1. CaGa3Pd2 in P6/mmm: r2SCAN 450 nm reflectance 57 %, 550 nm reflectance 60 %, 633 nm reflectance 67 %, 650 nm reflectance 69 %
2. AsGaTi4 in P4/mcc: r2SCAN 450 nm reflectance 49 %, 550 nm reflectance 53 %, 633 nm reflectance 56 %, 650 nm reflectance 56 %
3. SrY3Se4 in Cmmm: r²SCAN+rVV10 450 nm reflectance 5 %, 550 nm reflectance 34 %, 633 nm reflectance 61 %, 650 nm reflectance 65 %
4. Al4BaZn2 in Cmmm: r2SCAN 450 nm reflectance 68 %, 550 nm reflectance 69 %, 633 nm reflectance 72 %, 650 nm reflectance 73 %
5. PdRhTe in P2_1/m: r2SCAN 450 nm reflectance 51 %, 550 nm reflectance 52 %, 633 nm reflectance 54 %, 650 nm reflectance 55 %
6. VFe8 in I4/mmm: r2SCAN 450 nm reflectance 54 %, 550 nm reflectance 54 %, 633 nm reflectance 56 %, 650 nm reflectance 56 %
7. Ni6TiV in P-6m2: r2SCAN 450 nm reflectance 68 %, 550 nm reflectance 64 %, 633 nm reflectance 65 %, 650 nm reflectance 65 %
8. Mg2Pt5Si in Pbam: r2SCAN 450 nm reflectance 59 %, 550 nm reflectance 63 %, 633 nm reflectance 67 %, 650 nm reflectance 67 %
9. HfZrRh in Cmcm: r2SCAN 450 nm reflectance 53 %, 550 nm reflectance 59 %, 633 nm reflectance 56 %, 650 nm reflectance 56 %
10. Co3Si4 in Pnma: r2SCAN 450 nm reflectance 45 %, 550 nm reflectance 46 %, 633 nm reflectance 49 %, 650 nm reflectance 49 %
11. CaNiSi3 in I4mm: r2SCAN 450 nm reflectance 55 %, 550 nm reflectance 50 %, 633 nm reflectance 50 %, 650 nm reflectance 51 %
12. tetragonal dimanganese antimonide: r2SCAN 450 nm reflectance 43 %, 550 nm reflectance 46 %, 633 nm reflectance 46 %, 650 nm reflectance 46 %